Computed values

According to PET-OMat-S (machine-learned potential), a neutral Ge vacancy (site 7 of 9) in Sn5Ge9Si2 (Cm) (48-atom cell, from the pure elements) has an energy of formation of 2.3 eV.
According to DFT-PBEsol, a (110) thin film of VPd₂Cu (approx. thickness 8 Å, Li instead of the outermost Cu) has a calculated band-gap energy of 0.0 eV.
According to TM, In₂AlTe₄ (I4̄2m) (remark: doubtful: it includes the strain energy of another functional's geometry) has an enthalpy of formation of -0.3 eV atom⁻¹.
At the DFT-HSE06 level, the Fe_Pd defect in Pt₅Pd₂Zn (Pbam) (1/8 substitution) shows a density of states within about 0.4 eV of the Fermi energy of 0.581 states/eV per atom, an electron spin polarization in an energy window around EF of -19.59 %, a total magnetization of the cell of 10.04 μ_B and a highest spin magnetic moment among all atomic sites of 3.812 μ_B.
At the DFT-PBEsol level, the N_O defect (site 1 of 4) in Zn₂Si₃O₈ (C2/m) (1/24 substitution) shows a total magnetization of the cell of 1 μ_B and a highest spin magnetic moment among all atomic sites of 0.609 μ_B.
According to TPSS, the neutral V_O defect (site 8 of 10) in Li₆CuB₄O₁₀ (P1) (relative to the pure elements, supercell of 42 atoms) (remark: doubtful: it includes the strain energy of another functional's geometry) has an energy of formation of 5.7 eV.
At the optPBE-vdW level, Ti₄N (Pm3̄m) shows a density of states within about 0.4 eV of the Fermi energy of 1.039 states/eV per atom, a GH of 80.57 GPa, a Young's modulus E in the Hill approximation of 206.2 GPa, a c11 of 253.0 GPa, a c12 of 107.3 GPa and a c44 of 86.17 GPa.
At the PBEsol+D3 level, the MgLaAgSi₂(100) surface (I4̄m2) (6.4 Å thick film) shows a work function of 3.9 eV.
At the DFT-r2SCAN level, the neutral Zn_Pd defect in SrPd₂Zn (C2/m) (relative to the pure elements, supercell of 36 atoms) shows an energy of formation of 0.8 eV.
According to DFT-HSE06, Cs₂PbGe₂Te₄ (C2/m) has an enthalpy of formation of -0.6 eV atom⁻¹.
At the DFT-r2SCAN level, the neutral Ge_Co defect in CoNbGe₂ (P4/nmm) (relative to the pure elements, supercell of 32 atoms) shows an energy of formation of 1.1 eV.
At the HISS level, a neutral Mg vacancy in CsMgAgS2 (Cmme) (30-atom cell) (remark: doubtful) shows a total magnetization of the cell of 2 μ_B.
Measurements on Pb0.8Sn0.2Te (alloy, Fm-3m) find a band gap of 0.21 eV (300 K, p-type, electrolyte contact, near-surface region, capacitance-voltage extrapolation). According to DFT-HSE06, Pb₄SnTe₅ (I4/mmm) has a calculated band-gap energy of 0.9 eV.
According to DFT-HSE06, the (010) surface of LaTaN2O (P21/m) (5.8 Å film) has a surface energy σ of 1.1 J/m².
At the PET-OMAD-S (machine-learned potential) level, Hf₂Mo₃Ge₄ (P2₁/c) shows a lowest zone-center optical phonon frequency (negative if imaginary) of 61.85 cm⁻¹.
At the DFT-HSE06 level, the Mg₅La₄Y(101) surface (P4/mmm) (11.4 Å thick film) shows a calculated band-gap energy of 0.0 eV.
At the rVV10 level, the neutral V_Ta defect (next to 3 S and 3 Se) in ordered TaMoS₁.₅Se₂.₅ (P3m1) (relative to the pure elements, supercell of 36 atoms) shows an energy of formation of 3.5 eV.
At the DFT-PBEsol level, Mo₆NiRh (Pm3̄) shows a density of states within about 0.4 eV of the Fermi energy of 1.151 states/eV per atom, a GH of 105.4 GPa, a Young's modulus E in the Hill approximation of 280.7 GPa, a mixing energy relative to Mo₃Rh and Mo₃Ni in the Pm3̄n structure of 6.992 meV per atom, a Poisson's ratio (Voigt–Reuss–Hill average) of 0.331 and a longitudinal acoustic velocity (polycrystalline average) of 6.297 km/s.
At the DFT-PBEsol level, the CsHO(100) surface (Pnma) (8.8 Å thick film) shows a valence band maximum below the vacuum level of 3.6 eV.
According to DFT-r2SCAN, Bi substituting for Ge in GeCr2VSe6 (R3) (1 in 4) has a density of states within about 0.4 eV of the Fermi energy of 0.335 states/eV per atom, an electron spin polarization in an energy window around EF of 50.38 %, a total magnetization of the cell of 30.91 μ_B and a highest spin magnetic moment among all atomic sites of 3.098 μ_B.
At the DFT-r2SCAN level, the ordered Hg₀.₅Zn₀.₅O(101̄0) surface (R3̄m) (4.6 Å thick film) shows a calculated band-gap energy of 0.0 eV.
At the PET-OMat-S (machine-learned potential) level, Zr4InSiC2 (P-6m2) (remark: without LO-TO splitting) shows an ω_max(Γ) of 554 cm⁻¹.
At the mBEEF level, the neutral Raᵢ defect in LiRaFeF₆ (P312) (27 atoms/cell) shows a total magnetization of the cell of 13 μ_B and a highest spin magnetic moment among all atomic sites of 3.923 μ_B.
At the DFT-r2SCAN level, the Te_I defect (next to 2 Ca and 1 Sr) in a sheet of Sr₂CaI₆ (1/18 substitution) shows a total magnetization of the cell of 1 μ_B and a highest spin magnetic moment among all atomic sites of 0.594 μ_B.